Simulation summary

Formula & Symmetry & Case & Theory & Remark & Result & measured \\
\hline
gaseous NbOF⁻ & - & quartet, anion of: fluorooxoniobium & ωB97X-D3(BJ) & a ground state's spin is unsure & R_Nb–O 1.738 Å; R_Nb–F 1.996 Å; angle F-Nb-O 134 ° & - \\
α-quartz SiO2 & P3221 & interstitial N, charge -2, spin 1/2, about C1 symmetry, nucleus: Si with 4 O at 1.68 to 1.76 Å and 1 N at 1.73 Å, 1.73 Å from the atom with the most spin & PBEsol on HSE06 geometries & this charge is never the stable one; the isotropic part lacks core polarization & isotropic part of the ²⁹Si hyperfine tensor 25.5 MHz; ²⁹Si anisotropic hyperfine parameter b (with A∥ = a + 2b) -3.34 MHz & - \\
dissociative electron capture by gaseous Si(CF$_{3}$)F to give Si(CF$_{3}$)⁻ and atomic fluorine & - & - & CCSD(T)//ωB97X-D3(BJ) & not checked against measurements & thermodynamic threshold (T = 0 K) 4.36 eV & - \\
gaseous C2HF3⁻ & - & doublet, anion of: trifluoroethylene & ωB97X-D3(BJ) & the ion is at best metastable & Hirshfeld spin on the CH unit 0.40; Hirshfeld spin on the C not bound to H 0.43 & - \\
4H-silicon carbide & - & O$_\text{i}$–C$_\text{i}$ complex, 4H polytype, charge -1, spin 1/2, about Cs symmetry, nucleus: Si with 4 C at 1.83 to 1.89 Å, 2.61 Å from the atom with the most spin, mean of 2 alike & HSE & the isotropic part lacks core polarization & isotropic part of the ²⁹Si hyperfine tensor -103 MHz; ²⁹Si anisotropic hyperfine parameter b (with A∥ = a + 2b) -7.61 MHz & - \\
zinc orthostannate & P4$_{1}$22 & Mg$_\text{i}$ & DD-RSH-CAM & the guest may have taken a host atom's site & Mg–O nearest-neighbour bond length for charge +2 2.03 Å & - \\
GeSi$_{3}$ & P$\bar{4}$m2 & Ta$_\text{i}$, an ordered alloy & r2SCAN with HSE06 band edges & a lower state may be missing; a further charge may be stable; this method missed its lab check & maximum stable charge state 1 e; lowest stable net charge 0.00 e & - \\
hydroxylated m-HfO$_{2}$($\bar{1}$11) slab with 2.3 singly coordinated and 2.3 bridge-bonded OH groups per nm² of surface & - & C atom (bonded to 3 H and Si; one of 6 alike) of intact adsorbed SiMe3(NHSiMe3), coverage 0.76 per nm² & r2SCAN+rVV10 & - & length of the C–H bond 1.09 Å; length of the C–Si bond 1.88 Å; height relative to the topmost heavy atom of the surface before adsorption 3.2 Å & - \\
bare Ru(0001) surface & - & reaction Ru(tmm)(CO)3 → Ru(tmm)(CO)2* + CO* (Ru(tmm)(CO)3 = tricarbonyl(trimethylenemethane)ruthenium) at a full inhibitor layer of thiophene (bound by thiophene → C4H4S*; 2.5 per nm²), less one molecule per cell,, 1.57 nm² cell & rev-vdW-DF2//r2SCAN+rVV10 & not checked against measurements; from a constrained structure, not a true saddle; the inhibitors move aside, over an unknown barrier; the top may be a constrained point on the way into the layer & saddle-point energy relative to the isolated reactants -0.04 eV; inhibitor-induced shift in transition-state energy (inhibited minus uninhibited surface, each at its best site) 3.30 eV & - \\
InAs (space group F-43m) doped with 6.6×10²⁰ cm⁻³ C occupying 3.7% of the In sublattice & - & periodic array of neutral dopants, at the undoped r2SCAN+rVV10 lattice, no spin-orbit coupling & LAK on r2SCAN geometries & not checked against measurements; its carriers are neither clearly free nor bound & E$_{V}$(doped) − E$_{V}$(undoped) with the host cores aligned -0.020 eV; unfolded spectral weight of the valence band maximum 94 %; carbon character of the valence band edge 0.3 % & - \\
H at an interstitial site in amorphous In-Zn oxide (In:Zn = 1:3 at. ratio) & - & 153-atom sample no. 7, Fermi level at the conduction band minimum, against ½H2 & HSE06 (relaxed in HSE06) & a learned potential made the glass; not checked against measurements & E$_{form}$ (q = +1, most stable site) -1.41 eV; defect formation energy at the lowest-energy site (q = -1, only the hydride counted for q = -1) 0.92 eV; lowest formation energy over all sites for a hydroxyl next to two trapped electrons at charge -1 0.47 eV & - \\
P42/nmc-phase ZrO$_{2}$ whose cation sites are 12.5% Gd and whose O sites are 3.12% vacant, the vacancies compensating the dopant & - & stress-free, one quasi-random Zr28Gd4O62 cell & r²SCAN & the same calculation in r2SCAN+rVV10 missed its lab check; a more distorted form of the stress-free polar phase is lower & energy relative to the polar o-phase (Pca2_1) -45.1 meV per formula unit & - \\
TiN(100) (clean surface) & - & (1-ethyl-1,4-cyclohexadiene)(ethylbenzene)ruthenium adsorbed on a full inhibitor layer of acetylacetone (enol) (bound by Hacac → C5H7O2* + ½ H2; 3.4 per nm²), less one molecule per cell,, 1.78 nm² cell & transition-state theory on r2SCAN+rVV10 & not checked against measurements; its electronic state is in doubt; with estimated vibrations & decadic logarithm of the molecular desorption rate constant in s⁻¹ at 150 °C 12.0 & - \\
C–Cd pair (neutral atoms, isolated) & - & lowest electronic state found, positive if the Cd end is positive & scalar-relativistic r2SCAN & - & μ(R = 0.15 Å) -0.60 D; μ(R = 0.2 Å) -1.26 D; μ(R = 0.25 Å) -1.07 D; μ(R = 0.3 Å) 0.73 D; μ(R = 0.35 Å) 0.37 D; μ(R = 0.4 Å) -0.23 D & - \\
magnesium-doped wurtzite ZnO (33.3% of cation sites) & - & (0001) film at -3% biaxial strain, one quasi-random Zn32Mg16O48 cell, single domain & r²SCAN & not checked against measurements & elastic stiffness C$_{11}$ 217 GPa; elastic stiffness C$_{12}$ 133 GPa; elastic stiffness C$_{13}$ 115 GPa; elastic stiffness C$_{33}$ 264 GPa; elastic stiffness C$_{44}$ 34 GPa & - \\
sapphire (alumina) & - & As$_\text{Al}$, neutral, 1e20 defects/cm³ & PBEsol (partly with r2SCAN force constants) + T-matrix and Boltzmann transport & the same calculation in r2SCAN missed its lab check & average phonon-defect scattering rate at 2 THz 0.81 ns⁻¹; average phonon-defect scattering rate at 3 THz 6.2 ns⁻¹; average phonon-defect scattering rate at 4 THz 54 ns⁻¹; average phonon-defect scattering rate at 6 THz 150 ns⁻¹; average phonon-defect scattering rate at 8 THz 130 ns⁻¹; average phonon-defect scattering rate at 12 THz 130 ns⁻¹ & - \\
gas-phase reaction GaCl2(OiPr) → GaCl2(OH) + propene & - & - & CCSD(T)//PBE0-D3(BJ) & not checked against measurements & enthalpy of activation, ΔH‡, at T = 298 K for one step 245.3 kJ mol⁻¹ & - \\
Pt$_{5}$Al$_{3}$ & Pbam & r2SCAN structure, axes c < a < b & r2SCAN+SOC + Boltzmann transport with a constant relaxation time & the same calculation in r2SCAN missed its lab check on Hall coefficients for a constant mean free path & ordinary R$_{H}$ (B ∥ a, B → 0, 295 K) -8.20 ×10⁻¹⁰ m³/C; ordinary Hall coefficient R$_{0}$ at 295 K in a weak field parallel to b (negative for electron-like carriers) -1.56 ×10⁻¹⁰ m³/C; weak-field ordinary Hall constant at 295 K for a c-axis field (positive if hole-like) -0.271 ×10⁻¹⁰ m³/C; direction-averaged ordinary low-field Hall coefficient R$_{H}$ at 295 K (negative for electrons) -3.35 ×10⁻¹⁰ m³/C & - \\
cation–anion codoped Pca2₁ Hf$_{0.5}$Zr$_{0.5}$O$_{2}$ (Ta on 3.12% of cation sites, N on 1.56% of anion sites) & - & stress-free, one quasi-random Zr16Hf15TaO63N cell, single domain, axis 1 the long one and 3 along the polarization as counted from fluorite & HSE & not checked against measurements & piezoelectric coefficient d$_{33}$ -1.5 pm/V; piezoelectric coefficient d$_{31}$ -4.6 pm/V; piezoelectric coefficient d$_{32}$ -2.0 pm/V; piezoelectric coefficient d$_{15}$ -4.1 pm/V; piezoelectric coefficient d$_{24}$ 6.6 pm/V; d33,f (clamped film, along c) -3.28 pm/V & - \\
Nb(110) with a terrace Cl density of 3.3 per nm² & - & etch step *NbO + *Cl → NbOCl(g) (the Nb is an adatom, and takes Cl from the terrace), 1.23 nm² cell & r2SCAN+rVV10 & the open-shell product is less sure & ΔZPE of reaction with the products at infinite separation -0.04 eV & - \\
6-fold site of α-AlF$_{3}$(01$\bar{1}$2) & - & ligand transfer F* + Hacac → acac* + HF, which hands acac to a top Al atom (originally bonded to 6 F), 1.92 nm² cell & transition-state theory on r2SCAN+rVV10 & this method missed its lab check on barriers; a lower path may exist; the barrier may be largely the molecule's release from another site & log10 of the rate coefficient in s⁻¹ for crossing the activation barrier from the adsorbed state, 150 °C -12.1; log10 of the rate coefficient in s⁻¹ for crossing the activation barrier from the adsorbed state, 250 °C -7.3; log10 of the rate coefficient in s⁻¹ for crossing the activation barrier from the adsorbed state, 350 °C -4.1 & - \\
rock-salt strontium oxide & Fm$\bar{3}$m & - & DD-PBE0 on r2SCAN+rVV10 geometries & - & computed band gap 5.62 eV & band gap 5.8 eV \\
rhombohedral yttrium oxyfluoride & R$\bar{3}$m & Ta$_\text{i}$, with the pure elements as reservoirs & rev-vdW-DF2 with HSE06 band edges & a lower state may be missing; not checked against measurements & formation energy (E$_{F}$ = E$_{g}$/2) 4.50 eV; most stable charge state with the Fermi level at midgap 2 e & - \\
amorphous InGaZnO_x (In/Ga/Zn molar ratio 2/2/1) & - & In atom (bonded to 6 O at 2.06 to 2.45 Å) (the higher in coupling of 2 such), defect-free, quenched sample 6 & LAK on r2SCAN geometries & such values missed their lab check, which had only other elements; a learned potential made the glass & ¹¹⁵In quadrupole coupling C_Q (eQV_zz/h) 339 MHz & - \\